DFT results

chalcopyrite ZnSnAs₂ (space group I-42d), Co substituting for Sn (CoSn), sublattice concentration 1/10; B3LYP (remark: doubtful: the k-mesh, or the interpolation on it, may be too coarse); calculated largest energy gap near the Fermi level 0.436 eV; calculated occupied-unoccupied gap 0.436 eV; total spin magnetic moment of the cell 1 μB; maximum local spin moment 0.025 μB; vs measured: undoped ZnSnAs2 (I-42d): band gap 0.73 eV
Cu3Si (space group C2/m); vdW-DF3-opt2; electronic DOS in a window of about ±0.4 eV centered on the Fermi energy 0.308 states/eV per atom
BaMgPt₂Al (100) (space group I-4m2), 4.3 Å slab; DFT-r2SCAN; specific surface energy 0.88 J m⁻²
Co2AlSi2 (space group P-3m1), Cr substituting for Al, 1 in 6; DFT-r2SCAN; lattice parameter a 3.901 Å; lattice constant c 4.585 Å; average nearest-neighbor distance at the 6-coordinate dopant site 2.396 Å; relative change in volume per atom 0.466 %
SrPtIn (space group P2₁3); PET-OMat-S (machine-learned potential); mean atomic volume 29.6 Å^3/atom
Hf₃SiN, (110)-cut slab, film thickness ~10 Å, plane indexed on the ordered lattice, Ti replacing the outermost Hf atoms; vdW-DF2; electronic DOS in a window of about ±0.2 eV centered on the Fermi energy 0.729 states/eV per atom; maximum local spin moment 0.005 μB
rhombohedral CrCl₃, isolated sheet, 1L; DFT-HSE06; IP 8.32 eV
AuAsO₄ (space group I-4); DFT-r2SCAN; enthalpy of formation -0.76 eV per atom
Fr₂NaAsBr₆ (110) (space group Fm-3m), 15.6 Å slab; GAM; IP 5.93 eV
IrWO5 (space group Amm2), Cl substituting for O (next to 2 Ir and 1 W), 1 in 20; DFT-HSE06; electronic DOS in a window of about ±0.4 eV centered on the Fermi energy 0.152 states/eV per atom
CoNiZn2 (space group Fm-3m), (110) surface, 6.0 Å film; DFT-r2SCAN; calculated band gap 0.00 eV
PtSbSe (110) (space group Pmn2₁), 9.6 Å slab; SCAN+rVV10 (remark: doubtful: it includes the strain energy of another functional's geometry); specific surface energy 0.65 J m⁻²
MgTl₂SiTe₄ (space group I-42m), neutral Si monovacancy (VSi), cell size N_atoms = 32; DFT-PBEsol; mean outward relaxation of the nearest neighbours around the defect -0.447 Å; max. displacement of host atoms 0.609 Å
MgVO3 (space group Cmcm), Ni substituting for V, 16.7% Ni; DFT-r2SCAN; lattice parameter a 5.250 Å; b lattice parameter 10.09 Å; lattice constant c 5.228 Å; average distance from the dopant atom to the nearest neighboring atom 1.739 Å; relative change in volume per atom -0.098 %
NbWCo₁₀Pt₂Al₂ (space group Imm2); optPBE-vdW; magnetic moment 0.49 Bohr magnetons per atom
LuScO₃ (100) (space group Pnma), 8.4 Å slab; DFT-HSE06; conduction band minimum below the vacuum level 2.30 eV
GaAl₅As₄Sb₂ (space group P2); DFT-HSE06; calculated largest energy gap near the Fermi level 1.419 eV; calculated occupied-unoccupied gap 1.419 eV
AgZn₂BO₄ (100) (space group I-42m), 11.8 Å slab; MACE-MPA-0 (machine-learned potential); specific surface energy 1.15 J m⁻²
Ir₃PtAl₄ (space group P4/mmm), neutral H interstitial defect (Hᵢ), cell size N_atoms = 32; DFT-r2SCAN; max. displacement of host atoms 0.199 Å
CsKLi₂Cd₂O₄ (space group Cm); BLYP (remark: doubtful); hole eff. mass (directional harmonic avg.) 2.628 m_e
IrPt3B8 (space group Fmm2); PET-OMAD-S (machine-learned potential) (remark: doubtful: the cell and its end members may not have kept one structure); ΔH_mix relative to IrB₂ (Pmmn) and PtB₂ (Pmmn) 8.707 meV/atom
Hf₃Ir₂CuAl₃ (10-10) (space group P-62m), 6.2 Å slab; DFT (LDA) (remark: doubtful); electronic DOS in a window of about ±0.2 eV centered on the Fermi energy 0.708 states/eV per atom
K2TaSnO6 (space group Fm-3m), Sb substituting for Sn, 1 in 4; DFT-r2SCAN; lattice parameter a 8.047 Å; average nearest-neighbor distance at the 6-coordinate dopant site 1.995 Å; relative change in volume per atom -1.164 %
In6AlAs4Sb3 (space group R3m), neutral Sb vacancy (next to 1 Al and 3 In), 42-atom cell; DFT-HSE06; calculated occupied-unoccupied gap 0.000 eV